Computed values

We ran PBEsol on HSE06 geometries on a substitutional Si impurity at the Hf site complexed with an O vacancy in polar orthorhombic hafnium oxide (#29) (charge -3, spin 1/2, on the O site with 3 Hf at a mean 2.10 Å, about C1 symmetry) (remark: the electron may be partly the host's own) and found that its net unpaired spin on all hafnium atoms combined is 0.48 electrons, its net unpaired spin on all oxygen atoms combined is 0.27 electrons and its net unpaired spin on all silicon atoms combined is 0.25 electrons.